First-principles data

Calculations on AgTiWO6 in C2/c with DFT-HSE06 yield a theoretical least direct gap of 1.81 eV and a theoretical band gap with spin-orbit coupling of 1.76 eV.
Calculations on Ba3AgZn3 in C2/m with DFT-r2SCAN yield an elastic constant (C44) of 6.3 GPa, an elastic constant (C55) of 7.8 GPa, an elastic constant (C66) of 7.6 GPa, an elastic constant (C15) of -1.6 GPa, an elastic constant (C25) of -0.4 GPa and an elastic constant (C35) of -2.6 GPa.
Calculations on Li8ThO6 in R-3 with DFT-r2SCAN yield a distance to the next valence band of 0.13 eV.
Calculations on Sr2Pt3Cu in R-3m with DFT-r2SCAN yield an interband ε2 (3 eV) of 9.4 and an interband ε2 (5 eV) of 5.4.
With r2SCAN+rVV10, we obtain for C4H6O4 in P21/c an elastic constant (C44) of 8.3 GPa, an elastic constant (C55) of 45.5 GPa, an elastic constant (C66) of 14.3 GPa, an elastic constant (C15) of -45.4 GPa, an elastic constant (C25) of 3.2 GPa and an elastic constant (C35) of -32.5 GPa.
Calculations on Na3Cu2US6 in C2/m with DFT-r2SCAN yield a magnetisation of 0.042 T and a spin polarisation at Fermi level of -20 %.
With r2SCAN+U, we obtain for LiBiMnF6 in P-31c a field gradient Vzz (Li) of -0.036 ×10²¹ V/m², a field gradient's asymmetry (Li) of 0.00, a quadrupole coupling size (Li) of 0.035 MHz, a highest NQR line (Li) of 0.017 MHz, a field gradient Vzz (Bi) of -4.35 ×10²¹ V/m² and a field gradient's asymmetry (Bi) of 0.00.
Calculations on ordered Mg0.75Zn0.25S in P-43m with DFT-r2SCAN yield an electrons per atom (filled shells, Zn 3d) of 10, a band centre from the valence band top (filled shells, Zn 3d) of -5.38 eV, an electrons per atom (filled shells, S 3p) of 5.4 and a band centre from the valence band top (filled shells, S 3p) of -1.52 eV.